DFT results

* clean (-111)-oriented monoclinic ZrO2 surface, surface Zr atom (bonded to 6 O, and to F of the adsorbate; 0.8 Å below the adsorbate-free surface's top heavy atom; one of 2 alike) beside reacted hexafluorobutadiene (split into C4F4 (on O and Zr) and 2 × F (on Zr)), coverage 0.75 per nm²: HSE06 ΔSCF on r2SCAN+rVV10 geometries (remark: its lab check passed, but had no case like this; other products may be lower; less sure for a transition metal in a compound) EB(Zr 3d5/2) − EB(substrate Zr 3d5/2) 0.26 eV